Simulation summary

amorphous InGaZnO4 with 6.9 OH/nm², band of the rock of CH3 bonded to C (mixed with the skeletal bend at Al bonded to C and three O; the 4th highest in wavenumber of 4 such; one mode per cell) at the reacting site before the step O-AlMe(OiPr)* + H2O → O-Al(OH)(OiPr)* + CH4 (earlier: AlMe2(OiPr) monomer binds at O-H and loses Me as CH4), 1.2 nm² per periodic cell by PBEsol (remark: not checked against measurements; one small patch, and a learned potential made the glass) => IR intensity per cell from the dynamic dipole normal to the surface 2.7 km/mol
Q³ α-cristobalite SiO2(101) surface (4.9 SiOH nm⁻²), band of the Si-O stretch of OH bonded to Si (mixed with the motion of the slab's own bonds; 3 modes per cell) at the reacting site after the step Ga-O-H* + HfCl4 → Ga-O-HfCl3* + HCl (earlier: GaMe3 binds at O-H and loses Me as CH4, then H2O replaces the grafted group's Me with OH, releasing CH4 (twice)), 1.6 nm² per periodic cell by PBEsol (remark: not checked against measurements; another conformer than in r2SCAN+rVV10; the product may have lower forms) => IR intensity per cell from the dynamic dipole normal to the surface 72 km/mol
clean TiN(100), band of the Hf-Cl stretch of Cl bonded to Hf and Ti (2 modes per cell) at the reacting site after the step HfCl4 → HfCl3* + Cl*, 1.2 nm² per periodic cell by rev-vdW-DF2 (remark: not checked against measurements; the product may have lower forms; less sure, as it couples to atoms that were held) => IR intensity per cell from the dynamic dipole normal to the surface 23 km/mol
β-Si3N4(0001) functionalized with NH2 at 6.0/nm² and NH at 6.0/nm², band of the antisymmetric Si-N stretch of NH bonded to two Si (one mode per cell) at the reacting site after the step Mo(CO)6 → Mo(CO)5* + CO, 1.5 nm² per periodic cell by PBEsol (remark: not checked against measurements; the product may have lower forms; less sure, as it couples to atoms that were held) => IR intensity per cell from the dynamic dipole normal to the surface 1.1 km/mol
H/Si(110) (H-capped everywhere but the reacting site), band of the umbrella of CH3 bonded to Ge (one mode per cell) at the reacting site before the step CH3* + H* → CH4(g) (at two bonded surface atoms (Ge-CH3 and Ge-H)), 1.3 nm² per periodic cell by PBEsol (remark: not checked against measurements) => IR intensity per cell from the dynamic dipole normal to the surface 2.5 km/mol
AlN(10-10) with all Al on-top sites singly occupied by OH and all N on-top sites by H, band of the rock of CH3 bonded to N (mixed with the antisymmetric N-C stretch of CH3 bonded to N; the 3rd highest in wavenumber of 3 such; 6 modes per cell) at the reacting site after the step O-H* + Hf(NMe2)4 → O-Hf(NMe2)3* + HNMe2, 0.9 nm² per periodic cell by r2SCAN+rVV10 (remark: not checked against measurements; noisy force constants; the product may have lower forms) => IR intensity per cell from the dynamic dipole normal to the surface 2.4 km/mol
hydrogen-terminated germanium (111) with one hydrogen atom on every surface atom, band of the antisymmetric C-H stretch of CH3 bonded to N (the higher in wavenumber of 2 such; 3 modes per cell) at the reacting site after the step Ge-H* + Hf(NMe2)4 → Ge-Hf(NMe2)3* + HNMe2, 1.2 nm² per periodic cell by rev-vdW-DF2 (remark: not checked against measurements; the product may have lower forms) => IR intensity per cell from the dynamic dipole normal to the surface 1.1 km/mol
hydroxylated monoclinic HfO2(-111) with terminal and bridging OH densities of 2.3 and 2.3 nm⁻² respectively, band of the bend of OH bonded to two Hf (the lower in wavenumber of 2 such; 2 modes per cell) at the reacting site before the step O-H* + Si(nPr)Cl3 → O-Si(nPr)Cl2* + HCl, 1.3 nm² per periodic cell by rev-vdW-DF2 (remark: not checked against measurements) => IR intensity per cell from the dynamic dipole normal to the surface 49 km/mol